Calculated properties

formula  symmetry  case  method  remark  result
hexagonal CuSrGe  P6₃/mmc, no. 194  -  PET-OMAD-S (machine-learned potential)  -  average volume per atom 23 A^3/atom
trigonal Ga₂NiRh₃  P3̄m1, no. 164  +2.25% shear strain between [0001] and [11-20]  DFT-HSE06  -  DOS near EF (about ±0.2 eV) 0.182 states/eV per atom; degree of spin polarisation around EF -14.70 %; largest single-site spin moment (m_max) 1.383 μ_B; strain energy per atom 1.910 meV per atom; shear stress component 2.038 GPa
tetragonal NiRh₂ZnC  P4/mmm, no. 123  -  vdW-DF-cx  -  average volume per atom 12 A^3/atom
monoclinic CdAg₂SiS₃Te  Cm, no. 8  -  DFT-PBEsol  -  bulk modulus B0 55 GPa
orthorhombic Hf₄N₄AtBr₃  Fmm2, no. 42  -  PET-MAD-S 1.6+D3(BJ) (machine-learned potential)  -  formation enthalpy -1.9 eV atom⁻¹
cubic calcium titanate  Pm3̄m, no. 221  -  DFT (LDA)  -  frequency of the lowest Γ-point optical mode (negative values denote imaginary frequencies) -144.1 1/cm
rhombohedral RuCu₂Br₆  R3̄, no. 148  -  r2SCAN+rVV10  -  largest single-site spin moment (m_max) 0.676 μ_B
Ni2AgIn  P4/mmm  -  HSE12s  -  calculated VBM–CBM gap 0.0 eV
monoclinic BiSb₃Te₆  Cm, no. 8  -  HISS  doubtful: it includes the strain energy of another functional's geometry  mixing energy relative to Sb₂Te₃ and Bi₂Te₃ in the P3̄m1 structure 0.506 meV per atom
monoclinic Al₂Se₂ClBr  Cm, no. 8  -  rVV10  without LO-TO splitting  highest optical phonon frequency at Γ 514 1/cm
tetragonal BiIn₂Au₂Sb  P4̄m2, no. 115  -  r2SCAN+SOC  -  average volume per atom 26 A^3/atom
tetragonal Pt₈Mo₂WCr  I4/mmm, no. 139  -  DFT-PBEsol  -  DOS near EF (about ±0.4 eV) 0.748 states/eV per atom; degree of spin polarisation around EF 3.15 %; Hill shear modulus 126.7 GPa; E_VRH 330.5 GPa; highest phonon frequency at q = 0 for the cell used in the calculation 263.1 1/cm; largest single-site spin moment (m_max) 1.065 μ_B
Mg2Sn2Se3Te  Cm  -  DFT-r2SCAN  doubtful  static dielectric constant 83
BaB2HfO6  R-3  +1% uniaxial strain along [11-20]  DFT-PBEsol  without LO-TO splitting  highest optical phonon frequency at Γ 1247 1/cm
tetragonal niobium digermanide (NbGe₂)  I4/mmm, no. 139  on the lattice of VGe2  DFT-HSE06  -  DOS near EF (about ±0.2 eV) 0.220 states/eV per atom; average band velocity magnitude at EF 9.048 10⁵ m/s
hexagonal SnCuHf  P6̄m2, no. 187  -  SevenNet-l3i5 (machine-learned potential)  -  Hill shear modulus 34.70 GPa; E_VRH 94.73 GPa; second-order elastic constant C11 176.3 GPa; second-order elastic constant C12 110.2 GPa; second-order elastic constant C13 99.73 GPa; second-order elastic constant C33 117.9 GPa